TiO2 [P41212], at 4.5 GPa by MACE-MPA-0 (machine-learned potential) -> enthalpy difference with respect to the Fd3̄m structure -185.8 meV/atom